compound; symmetry; method; result
Cs3TiF8; Cmcm; HSE06 hybrid DFT; magnitude of the largest F magnetic moment within atomic spheres 0.48 μB
langasite-type Ba3Co3(TeO6)(PO4)2; -; HSE06 hybrid DFT; magnitude of the largest Co magnetic moment within atomic spheres 2.51 μB
Eu2NbVO6; P21/c, #14; HSE06 hybrid DFT; "magnitude of the largest Eu magnetic moment within atomic spheres 6.66 μB; magnitude of the largest V magnetic moment within atomic spheres 1.62 μB"
Ni3Mn2Cr(PO4)6; P1, #1; HSE06 hybrid DFT; "magnitude of the largest Mn magnetic moment within atomic spheres 3.52 μB; magnitude of the largest Cr magnetic moment within atomic spheres 1.74 μB; magnitude of the largest Ni magnetic moment within atomic spheres 1.68 μB; magnitude of the largest O magnetic moment within atomic spheres 0.10 μB"